Calculated properties

Formula & Symmetry & Functional & Result \\
\hline
YbAg3Al2 & Cmmm & r2SCAN & electrons per atom (filled shells, Al 3p) 2.6; band centre from the Fermi level (filled shells, Al 3p) -3.16 eV \\
Ga3V2Ta3 & P63/mcm & r2SCAN & electrons per atom (filled shells, Ta 5d) 4.0; band centre from the Fermi level (filled shells, Ta 5d) -2.19 eV; electrons per atom (filled shells, V 3d) 3.9; band centre from the Fermi level (filled shells, V 3d) -1.62 eV; electrons per atom (filled shells, Ga 4s) 1.1; band centre from the Fermi level (filled shells, Ga 4s) -7.22 eV \\
RuMgCa4 & C2/c & r2SCAN & electrons per atom (filled shells, Ru 4d) 8.1; band centre from the Fermi level (filled shells, Ru 4d) -1.52 eV \\
C7H7KO6S & P-1 & r2SCAN+rVV10 & electrons per atom (filled shells, K 3p) 6.0; band centre from the valence band top (filled shells, K 3p) -11.18 eV; electrons per atom (filled shells, H 1s) 0.6; band centre from the valence band top (filled shells, H 1s) -5.98 eV; electrons per atom (filled shells, C 2p) 2.7; band centre from the valence band top (filled shells, C 2p) -4.46 eV \\
Nb4LiO6 & Pmmm & r2SCAN & electrons per atom (filled shells, Nb 4d) 3.3; band centre from the Fermi level (filled shells, Nb 4d) -3.72 eV; electrons per atom (filled shells, O 2p) 4.9; band centre from the Fermi level (filled shells, O 2p) -5.50 eV \\
MgCo3MnO8 & C2 & r2SCAN+U & electrons per atom (filled shells, Co 3d) 7.1; band centre from the valence band top (filled shells, Co 3d) -2.54 eV; electrons per atom (filled shells, Mn 3d) 4.8; band centre from the valence band top (filled shells, Mn 3d) -4.08 eV; electrons per atom (filled shells, O 2p) 5.0; band centre from the valence band top (filled shells, O 2p) -3.27 eV \\
Ba2Mg4InGe3 & P-4m2 & r2SCAN & electrons per atom (filled shells, Ba 5p) 6.0; band centre from the Fermi level (filled shells, Ba 5p) -13.64 eV; electrons per atom (filled shells, In 5s) 1.6; band centre from the Fermi level (filled shells, In 5s) -5.15 eV; electrons per atom (filled shells, In 5p) 2.8; band centre from the Fermi level (filled shells, In 5p) -1.92 eV \\
In3RuY3Ge2 & P-62m & r2SCAN & electrons per atom (filled shells, In 5p) 2.1; band centre from the Fermi level (filled shells, In 5p) -3.19 eV; electrons per atom (filled shells, Ge 4s) 1.3; band centre from the Fermi level (filled shells, Ge 4s) -8.85 eV; electrons per atom (filled shells, Ge 4p) 3.1; band centre from the Fermi level (filled shells, Ge 4p) -2.74 eV \\
Hf2CrTl2S6 & C2/m & r2SCAN & electrons per atom (filled shells, S 3p) 4.7; band centre from the valence band top (filled shells, S 3p) -4.01 eV \\
ZnPdIrZr & F-43m & r2SCAN & electrons per atom (filled shells, Zn 3d) 10; band centre from the Fermi level (filled shells, Zn 3d) -7.31 eV \\
OsSrRa2O6 & I4/m & r2SCAN & electrons per atom (filled shells, Os 5d) 5.0; band centre from the Fermi level (filled shells, Os 5d) -5.33 eV; electrons per atom (filled shells, O 2p) 5.1; band centre from the Fermi level (filled shells, O 2p) -3.37 eV \\
Bi3In4Mg & P-1 & r2SCAN+rVV10 & electrons per atom (filled shells, In 5s) 1.4; band centre from the Fermi level (filled shells, In 5s) -4.93 eV; electrons per atom (filled shells, In 5p) 1.8; electrons per atom (filled shells, Bi 6s) 1.8; band centre from the Fermi level (filled shells, Bi 6s) -10.74 eV; electrons per atom (filled shells, Bi 6p) 3.3 \\
PbSrLi2Cl6 & R3 & r2SCAN+rVV10 & electrons per atom (filled shells, Pb 6s) 2.0; band centre from the valence band top (filled shells, Pb 6s) -5.76 eV; electrons per atom (filled shells, Pb 6p) 1.2; electrons per atom (filled shells, Cl 3p) 5.7; band centre from the valence band top (filled shells, Cl 3p) -1.62 eV \\
ZnMg30CaO32 & P4/mmm & r2SCAN & electrons per atom (filled shells, Zn 3d) 10; band centre from the valence band top (filled shells, Zn 3d) -4.17 eV; electrons per atom (filled shells, O 2p) 5.5; band centre from the valence band top (filled shells, O 2p) -1.99 eV \\
AuLaTe & P4/nmm & r2SCAN+rVV10 & electrons per atom (filled shells, La 5d) 2.0; electrons per atom (filled shells, La 4f) 0.2; band centre from the Fermi level (filled shells, La 4f) -2.18 eV; electrons per atom (filled shells, Au 5d) 9.7; band centre from the Fermi level (filled shells, Au 5d) -4.00 eV; electrons per atom (filled shells, Te 5s) 1.7 \\
MgNiAl & Imma & r2SCAN & electrons per atom (filled shells, Ni 3d) 9.0; band centre from the Fermi level (filled shells, Ni 3d) -1.93 eV; electrons per atom (filled shells, Al 3p) 2.9; band centre from the Fermi level (filled shells, Al 3p) -3.54 eV \\
ScBa3Sb3 & P21/c & r2SCAN+rVV10 & electrons per atom (filled shells, Ba 5p) 6.0; band centre from the valence band top (filled shells, Ba 5p) -13.26 eV; electrons per atom (filled shells, Sc 3d) 1.8; band centre from the valence band top (filled shells, Sc 3d) -1.01 eV; electrons per atom (filled shells, Sb 5s) 1.7; band centre from the valence band top (filled shells, Sb 5s) -7.82 eV \\
Ba8Sb4H2O & I4/mmm & r2SCAN+rVV10 & electrons per atom (filled shells, Ba 5p) 6.0; band centre from the valence band top (filled shells, Ba 5p) -13.47 eV; electrons per atom (filled shells, Sb 5s) 1.8; band centre from the valence band top (filled shells, Sb 5s) -7.80 eV; electrons per atom (filled shells, Sb 5p) 4.9; band centre from the valence band top (filled shells, Sb 5p) -0.97 eV \\
Al2Zr3 & P42/mnm & r2SCAN & electrons per atom (filled shells, Zr 4d) 3.1; band centre from the Fermi level (filled shells, Zr 4d) -1.26 eV; electrons per atom (filled shells, Al 3p) 2.3; band centre from the Fermi level (filled shells, Al 3p) -2.11 eV \\
TlCdAsCl6 & P312 & r2SCAN+rVV10 & electrons per atom (filled shells, Tl 6s) 2.0; band centre from the valence band top (filled shells, Tl 6s) -3.17 eV; electrons per atom (filled shells, Tl 6p) 0.7; electrons per atom (filled shells, Cd 4d) 10; band centre from the valence band top (filled shells, Cd 4d) -7.45 eV; electrons per atom (filled shells, As 4s) 2.0 \\
ZnAu2(CN)8·8H2O & P-1 & r2SCAN+rVV10 & electrons per atom (filled shells, Zn 3d) 10; band centre from the valence band top (filled shells, Zn 3d) -3.17 eV; electrons per atom (filled shells, Au 5d) 9.0; band centre from the valence band top (filled shells, Au 5d) -4.77 eV; electrons per atom (filled shells, C 2p) 2.6; band centre from the valence band top (filled shells, C 2p) -3.14 eV \\
LaAsO3 & P21/m & r2SCAN & electrons per atom (filled shells, As 4p) 1.7; band centre from the valence band top (filled shells, As 4p) -4.16 eV; electrons per atom (filled shells, O 2p) 4.9; band centre from the valence band top (filled shells, O 2p) -3.03 eV \\
IrBr2Cl & C2/m & r2SCAN+rVV10 & electrons per atom (filled shells, Ir 5d) 7.6; band centre from the valence band top (filled shells, Ir 5d) -2.41 eV; electrons per atom (filled shells, Br 4p) 5.2; band centre from the valence band top (filled shells, Br 4p) -3.35 eV; electrons per atom (filled shells, Cl 3p) 5.3; band centre from the valence band top (filled shells, Cl 3p) -3.97 eV \\
Ga5ZnMg2 & Pbam & r2SCAN & electrons per atom (filled shells, Zn 3d) 10; band centre from the Fermi level (filled shells, Zn 3d) -7.75 eV; electrons per atom (filled shells, Ga 4s) 1.3; band centre from the Fermi level (filled shells, Ga 4s) -5.85 eV; electrons per atom (filled shells, Ga 4p) 2.4; band centre from the Fermi level (filled shells, Ga 4p) -3.86 eV \\
Y2RhGeSi & C2/m & r2SCAN & electrons per atom (filled shells, Y 4d) 2.0; band centre from the Fermi level (filled shells, Y 4d) -2.37 eV; electrons per atom (filled shells, Rh 4d) 8.4; band centre from the Fermi level (filled shells, Rh 4d) -2.66 eV; electrons per atom (filled shells, Ge 4s) 1.4; band centre from the Fermi level (filled shells, Ge 4s) -8.96 eV \\
La3Pt2Ga3 & P-62m & r2SCAN & electrons per atom (filled shells, Ga 4s) 1.2; band centre from the Fermi level (filled shells, Ga 4s) -5.77 eV; electrons per atom (filled shells, Ga 4p) 2.0; band centre from the Fermi level (filled shells, Ga 4p) -2.05 eV \\
GaMn4GeC2 & P-6m2 & r2SCAN & electrons per atom (filled shells, Ge 4s) 1.5; band centre from the Fermi level (filled shells, Ge 4s) -9.34 eV; electrons per atom (filled shells, Ge 4p) 2.9; band centre from the Fermi level (filled shells, Ge 4p) -4.24 eV; electrons per atom (filled shells, C 2p) 3.4; band centre from the Fermi level (filled shells, C 2p) -5.22 eV \\
RuGdGe & Pnma & r2SCAN & electrons per atom (filled shells, Gd 5d) 2.2; band centre from the Fermi level (filled shells, Gd 5d) -2.36 eV; electrons per atom (filled shells, Gd 4f) 7.1; band centre from the Fermi level (filled shells, Gd 4f) -4.86 eV; electrons per atom (filled shells, Ru 4d) 7.4; band centre from the Fermi level (filled shells, Ru 4d) -2.07 eV \\
Zn3Ni2Sc3 & P-62m & r2SCAN & electrons per atom (filled shells, Sc 3d) 2.1; band centre from the Fermi level (filled shells, Sc 3d) -1.97 eV; electrons per atom (filled shells, Ni 3d) 8.9; band centre from the Fermi level (filled shells, Ni 3d) -2.16 eV; electrons per atom (filled shells, Zn 3d) 10; band centre from the Fermi level (filled shells, Zn 3d) -7.33 eV \\
aspartic acid & C2/c & r2SCAN+rVV10 & electrons per atom (filled shells, N 2p) 4.0; band centre from the valence band top (filled shells, N 2p) -6.80 eV \\
AlMn6Ta5 & Immm & r2SCAN & electrons per atom (filled shells, Ta 5d) 4.0; band centre from the Fermi level (filled shells, Ta 5d) -2.71 eV; electrons per atom (filled shells, Mn 3d) 6.0; band centre from the Fermi level (filled shells, Mn 3d) -1.77 eV; electrons per atom (filled shells, Al 3p) 2.5; band centre from the Fermi level (filled shells, Al 3p) -3.33 eV \\
Ag4Ce3Ge4 & Immm & r2SCAN & electrons per atom (filled shells, Ge 4s) 1.4; band centre from the Fermi level (filled shells, Ge 4s) -8.49 eV; electrons per atom (filled shells, Ge 4p) 3.1; band centre from the Fermi level (filled shells, Ge 4p) -2.36 eV \\